We ran r2SCAN meta-GGA on the (100) surface of SrNi2Si (space group Pmmn) (4.0 Å film) and found that its mean distance to the nearest neighbour is 2.408 Å, its distance between the film's outermost nuclei is 2.320 Å and its shortest distance between two atoms is 2.200 Å.

When the neutral Ge_P defect in BaGeP2 (space group I-42d) (32-site supercell, all Δμ = 0 relative to the elemental phases) is calculated with DFT (PBEsol), the formation energy is 1.1 eV.

We ran HSE06+D3(BJ) on NbGeTe4 (space group Cmc21) and found that its density of states within about 0.4 eV of the Fermi level is 0.351 states/eV per atom.

We ran r2SCAN+SOC on ScZn2 (space group P63/mmc) and found that its density of states within about 0.4 eV of the Fermi level is 0.743 states/eV per atom.

We ran r2SCAN meta-GGA on the Br_Se defect in CuIn2S2Se2 (space group C2) (1 out of 10) and found that its lattice constant a is 7.771 Å, its lattice constant b is 11.44 Å, its lattice constant c is 5.528 Å, its mean distance from the doped site to its 3 nearest neighbours is 2.779 Å and its change in volume per atom is 1.192 %.

When a sheet of Zr6PS9Te2 (intermediate pair) is calculated with DFT (PBEsol), the ionization energy is 5.7 eV.

When the neutral Va_Zn defect (site 1 of 2) in Hg2Zn2Se3Te (space group R3m) (32-site supercell, all Δμ = 0 relative to the elemental phases) is calculated with r2SCAN+D4 (remark: doubtful: it includes the strain energy of another functional's geometry), the formation energy is 2.6 eV.

When the Ga_Al defect in Ag2Zn3Al2 (space group C2/m) (1 out of 8) is calculated with PBEsol+D3(BJ), the density of states within about 0.4 eV of the Fermi level is 0.316 states/eV per atom.

We ran r2SCAN meta-GGA on the neutral Va_Sc defect (site 1 of 3) in Sc5Sb4Bi (space group Immm) (periodic cell with 30 atoms) and found that its mean outward shift of the defect site's first shell of neighbours is -0.045 Å and its largest shift of a host atom is 0.127 Å.

When CuSiF6 (space group P-1) is calculated with r2SCAN meta-GGA, the calculated gap between filled and empty levels is 1.232 eV.

When CaB2C2 (space group I4/mcm) is calculated with HSE12, the calculated band gap is 1.2 eV.

When the Al_B defect (3-fold site) in Ti3B4 (space group C2/m) (1 out of 20) is calculated with r2SCAN meta-GGA, the lattice constant a is 4.498 Å, the lattice constant b is 13.88 Å, the lattice constant c is 3.069 Å, the mean distance from the doped site to its 3 nearest neighbours is 2.000 Å and the change in volume per atom is 3.442 %.

When the In_Zn defect (14-fold site) in Ir4Zn3Si (space group I4/mmm) (1 out of 12) is calculated with r2SCAN meta-GGA, the density of states within about 0.4 eV of the Fermi level is 0.241 states/eV per atom.

We ran r2SCAN meta-GGA on Fe4Cu2Al3Ga3 (space group I4/mmm) and found that its magnetic moment is 0.6 μB per atom.

We ran DFT (PBEsol) on AuInBi(11-20) surface (space group P63mc) (6.7 Å slab) and found that its surface energy is 0.6 J/m².

We ran SOGGA on CuCdAlTe3 (space group Cm) and found that its calculated band gap is 0.5 eV.

We ran TASK on the Bi_Te defect (site 1 of 7) in Cd6HgTe7 (space group P1) (1 out of 14) and found that its calculated widest gap near the Fermi level is 1.070 eV and its calculated gap between filled and empty levels is 0.000 eV.

We ran r2SCAN meta-GGA on Ti6GaN(11-20) surface (space group R-3) (7.7 Å slab) and found that its density of states within about 0.2 eV of the Fermi level is 1.178 states/eV per atom.

We ran DFT (PBEsol) on the neutral Va_Zr defect (site 3 of 3) in YZr5N6 (space group C2/m) (periodic cell with 36 atoms) and found that its density of states within about 0.4 eV of the Fermi level is 0.248 states/eV per atom.

We ran DFT (PBEsol) on MnPt2Cu6 (space group C2/m) (remark: not the ground state) and found that its longitudinal speed of sound in a polycrystal is 4.677 km/s, its transverse speed of sound in a polycrystal is 2.261 km/s and its elastic Debye temperature is 326.8 K.

We ran r2SCAN meta-GGA on RuNbO4 (space group P-421m) and found that its formation energy is -2.1 eV per atom.

When Au2In3 (space group P63/mmc) is calculated with WC, the density of states within about 0.2 eV of the Fermi level is 0.365 states/eV per atom.

When GdO2 (space group C2/m) is calculated with HSE06 hybrid DFT (remark: doubtful: it includes the strain energy of another functional's geometry), the formation energy is -3.0 eV per atom.

We ran r2SCAN meta-GGA on the (110) surface of Ca3Co4Ga2 (space group C2/m) (7.6 Å film) and found that its surface energy is 1.2 J/m².

We ran r2SCAN meta-GGA on the Ag_Pb defect (site 2 of 3) in Pb3TiO5 (space group P21) (16.7% Ag doping) (remark: doubtful) and found that its calculated widest gap near the Fermi level is 1.403 eV.

We ran PET-OMat-S (machine-learned potential) on ordered Ga0.5Al0.5Sb(110) surface (space group Pca21) (10.6 Å slab) and found that its surface energy is 0.6 J/m².

We ran r2SCAN meta-GGA on the neutral Va_Ba defect in BaZnCr2O8 (space group R-3) (periodic cell with 48 atoms) and found that its calculated widest gap near the Fermi level is 2.705 eV and its calculated gap between filled and empty levels is 0.000 eV.

When a neutral C interstitial in BaSbAs2 (space group C2/m) (32-atom cell, from the pure elements) is calculated with DFT (PBEsol), the formation energy is 2.9 eV.

We ran r2SCAN+rVV10 on the Hg_In defect in Ni3AuInBi (space group P3m1) (1 out of 6) and found that its substitution energy is 0.7 eV.

When a (100) film of FeIr2Pt (about 8 Å thick, with Co for the outermost Fe) is calculated with DFT-LDA, the density of states within about 0.2 eV of the Fermi level is 1.468 states/eV per atom, the spin polarisation near the Fermi level is -21.79 % and the largest spin moment on one atom is 2.748 μB.

When Ca2Ni3P4 (space group P-4m2) is calculated with r2SCAN meta-GGA, the lattice constant a is 3.879 Å and the lattice constant c is 9.155 Å.

We ran DFT (PBEsol) on CsPbAs(010) surface (space group R3m) (19.6 Å slab) and found that its electron affinity is 2.5 eV.